First-principles data

According to RPBE, yttrium oxide (R-3c) (under biaxial strain of +1.5% in the (0001) plane) has an energy difference ΔE with respect to the unstrained lattice of 5.855 meV/atom and a mean biaxial stress (tension positive) of 4.132 GPa.
According to PET-OMAD-S+D3(BJ) (machine-learned potential), a two-dimensional crystal of gallium(II) sulfide (uniaxial strain of +0.75% in the sheet plane, transverse to the shortest primitive vector) has an energy difference ΔE with respect to the unstrained lattice of 0.349 meV/atom and a 2D uniaxial stress σ (positive in tension) of 0.581 N/m.
At the rigid-ion Morse (force field) level, infinite-layer CaCoO2 (P4/mmm) (-0.8% axial strain in the [100] direction) shows an energy difference ΔE with respect to the unstrained lattice of 0.468 meV/atom and a uniaxial tensile stress (negative in compression) of -1.553 GPa.
At the Tersoff (force field) level, GeSi2 (P3m1) (uniaxial strain ∥ [0001]: +2%, transverse dimensions constant) shows an energy difference ΔE with respect to the unstrained lattice of 4.616 meV/atom and a uniaxial tensile stress (negative in compression) of 3.499 GPa.
According to PBEsol, MgZn2O3 (Cm) (under biaxial strain of +1.2% in the (100) plane) has an energy difference ΔE with respect to the unstrained lattice of 1.799 meV/atom and a mean biaxial stress (tension positive) of 2.156 GPa.
According to RPBE, vacancy-ordered double perovskite Cs2PbCl6 (Fm-3m) (+2.25% uniaxial strain along [111]) has an energy difference ΔE with respect to the unstrained lattice of 0.907 meV/atom and a uniaxial tensile stress (negative in compression) of 0.355 GPa.
At the PBE level, lanthanum lutetium oxide (P3m1) (under biaxial strain of +2.4% in the (0001) plane) shows an energy difference ΔE with respect to the unstrained lattice of 12.67 meV/atom and a mean biaxial stress (tension positive) of 5.701 GPa.
At the PET-OMAD-S (machine-learned potential) level, hcp magnesium (under biaxial strain of +3% in the (10-10) plane) shows an energy difference ΔE with respect to the unstrained lattice of 8.035 meV/atom and a mean biaxial stress (tension positive) of 1.921 GPa.
At the PBEsol level, W2MoO9 (Cmmm) (-4.5% biaxial (001) strain at constant perpendicular cell length) shows an energy difference ΔE with respect to the unstrained lattice of 97.36 meV/atom and a mean biaxial stress (tension positive) of -24.59 GPa.
At the PET-MAD-S 1.6+D3(BJ) (machine-learned potential) level, CuGaW2O8 (P2) (under biaxial strain of +1.5% in the (001) plane) shows an energy difference ΔE with respect to the unstrained lattice of 3.282 meV/atom and a mean biaxial stress (tension positive) of 3.199 GPa.
According to PBEsol, Ge3Si (P3m1) (-1.2% uniaxial strain along [1-100]) has an energy difference ΔE with respect to the unstrained lattice of 1.304 meV/atom and a uniaxial tensile stress (negative in compression) of -1.645 GPa.
At the PBEsol level, CdZn6Se3Te4 (R3m) (+3% biaxial strain in the (0001) plane, other dimensions held) shows an energy difference ΔE with respect to the unstrained lattice of 16.10 meV/atom and a mean biaxial stress (tension positive) of 3.204 GPa.